DFT results

CuAgGa in P4/nmm by r²SCAN => nearest neighbours (Cu–Cu) 2.51 Å, nearest neighbours (Cu–Ga) 2.54 Å, nearest neighbours (Ag–Ga) 2.80 Å
Ti2MnCoIr2Al2 in P-4m2 by r²SCAN => nearest neighbours (Co–Al) 2.59 Å, nearest neighbours (Ir–Al) 2.59 Å, nearest neighbours (Ti–Co) 2.60 Å, nearest neighbours (Ti–Ir) 2.60 Å, nearest neighbours (Ti–Mn) 2.65 Å
Cr2B3 in Cmcm, No. 63 by r²SCAN => nearest neighbours (B–B) 1.70 Å, nearest neighbours (Cr–B) 2.15 Å
LiCeCuP2 in P3m1, No. 156 by r²SCAN => nearest neighbours (Li–P) 2.38 Å, nearest neighbours (Cu–P) 2.43 Å, nearest neighbours (Ce–P) 2.83 Å
LaWFe11 in Imm2 by r²SCAN => nearest neighbours (Fe–Fe) 2.38 Å, nearest neighbours (W–Fe) 2.41 Å, nearest neighbours (La–Fe) 3.06 Å
La3Ag2N in Cmmm, No. 65 by r²SCAN => nearest neighbours (La–N) 2.58 Å, nearest neighbours (Ag–Ag) 2.89 Å
Ca5Al2Si3O14 in C2/c, No. 15 by r²SCAN => nearest neighbours (Si–O) 1.59 Å, nearest neighbours (Al–O) 1.87 Å, nearest neighbours (Ca–O) 2.24 Å
Ba4S in Pm-3m, No. 221 by r²SCAN+rVV10 => nearest neighbours (Ba–S) 3.18 Å, nearest neighbours (Ba–Ba) 4.50 Å
Y2MgSe in R-3m, No. 166 by r²SCAN+rVV10 => nearest neighbours (Y–Se) 2.84 Å, nearest neighbours (Y–Mg) 3.29 Å
LaCe2Pd2Cu2Si4 in Immm, No. 71 by r²SCAN => nearest neighbours (Cu–Si) 2.41 Å, nearest neighbours (Pd–Si) 2.42 Å, nearest neighbours (Si–Si) 2.43 Å, nearest neighbours (Ce–Cu) 3.15 Å, nearest neighbours (La–Pd) 3.19 Å
LiAgCaBr4 in Imma, No. 74 by r²SCAN+rVV10 => nearest neighbours (Ag–Br) 2.62 Å, nearest neighbours (Li–Br) 2.71 Å, nearest neighbours (Ca–Br) 2.86 Å
GaCrAsO6 in P4_2nm, No. 102 by r²SCAN+U => nearest neighbours (As–O) 1.83 Å, nearest neighbours (Cr–O) 1.90 Å, nearest neighbours (Ga–O) 1.95 Å
ZrBr2Cl2 in P2/c, No. 13 by r²SCAN+rVV10 => nearest neighbours (Zr–Cl) 2.33 Å, nearest neighbours (Zr–Br) 2.65 Å
KNbBr6 in F-43m by r²SCAN+rVV10 => nearest neighbours (Nb–Br) 2.52 Å, nearest neighbours (K–Br) 3.66 Å
IrPtSn2 in Pmma, No. 51 by r²SCAN => nearest neighbours (Ir–Sn) 2.68 Å, nearest neighbours (Pt–Sn) 2.75 Å
CaW2O(PO4)2 in Pnma, No. 62 by r²SCAN+U => nearest neighbours (P–O) 1.50 Å, nearest neighbours (W–O) 2.04 Å, nearest neighbours (Ca–O) 2.37 Å
CsKPbCl4 in I4mm, No. 107 by r²SCAN+rVV10 => nearest neighbours (Pb–Cl) 2.76 Å, nearest neighbours (K–Cl) 3.06 Å, nearest neighbours (Cs–Cl) 3.26 Å
Ba7H12Cl2 in P-6 by r²SCAN => nearest neighbours (Ba–H) 2.57 Å, nearest neighbours (Ba–Cl) 3.32 Å
RbCrUO6 in P2_1/c, No. 14 by r²SCAN+U => nearest neighbours (Cr–O) 1.58 Å, nearest neighbours (U–O) 1.81 Å, nearest neighbours (Rb–O) 2.86 Å
C6H12N6O9Pb in P-1, No. 2 by r²SCAN+rVV10 => nearest neighbours (N–H) 1.01 Å, nearest neighbours (C–H) 1.09 Å, nearest neighbours (O–N) 1.24 Å, nearest neighbours (C–O) 1.25 Å, nearest neighbours (C–N) 1.32 Å, nearest neighbours (Pb–O) 2.49 Å
CeSn2S4 in Cmcm by r²SCAN => nearest neighbours (Sn–S) 2.75 Å, nearest neighbours (Ce–S) 2.80 Å
MgPd4Sb in Cmmm by r²SCAN => nearest neighbours (Mg–Pd) 2.70 Å, nearest neighbours (Pd–Sb) 2.70 Å
YRuAl4 in Pmma, No. 51 by r²SCAN => nearest neighbours (Ru–Al) 2.36 Å, nearest neighbours (Y–Ru) 2.91 Å
Tl3Ac2UTe6 in C2/m, No. 12 by r²SCAN+rVV10 => nearest neighbours (U–Te) 3.19 Å, nearest neighbours (Ac–Te) 3.32 Å, nearest neighbours (Tl–Te) 3.45 Å